Simulation summary

When CsSrH3 (space group Pm-3m, no. 221) (keeping the CsCaH3 lattice) is calculated with r²SCAN, the effective mass of electrons is 0.43 mₑ.
We ran r²SCAN on CuInSeS (space group P-4, no. 81) (remark: doubtful: the gap is so narrow that the bands may be inverted) and found that its effective mass of electrons is 0.04 mₑ.
We ran r²SCAN on MgCuGaTe3 (space group Cm, no. 8) (remark: doubtful) and found that its effective mass of electrons is 0.26 mₑ.
We ran rVV10 on C4H12CuN2O4 (space group P21/c) (at 2 GPa) (remark: doubtful: two programs disagree under rVV10) and found that its effective mass of electrons is 4.12 mₑ.
We ran r2SCAN+D3(BJ) on tetragonal bismuth oxyiodide (space group P4/nmm, no. 129) and found that its effective mass of electrons is 0.29 mₑ.
We ran N12-SX on Li3AcSb2 (space group P-3m1, no. 164) and found that its effective mass of electrons is 0.21 mₑ.
We ran r²SCAN on HgPb4S5 (space group R-3m, no. 166) (remark: doubtful) and found that its effective mass of electrons is 0.25 mₑ.
We ran LDA (VWN) on TiPdPb (space group F-43m, no. 216) and found that its effective mass of electrons is 0.89 mₑ.
We ran optB88-vdW on InGaMgO4 (space group R3m, no. 160) and found that its effective mass of electrons is 0.23 mₑ.
When In2AlGaSe4 (space group P1, no. 1) ((010) biaxial strain, ε = -1.6%) is calculated with r²SCAN, the effective mass of electrons is 0.19 mₑ.
We ran GGA-PBEsol on Pb2ZrTiO6 (space group Pmm2) (+1.5% biaxial strain in the (001) plane) (remark: doubtful) and found that its effective mass of electrons is 1.04 mₑ.
When C5H12Te4 (space group I-4, no. 82) is calculated with v2-sregTM, the effective mass of electrons is 1.06 mₑ.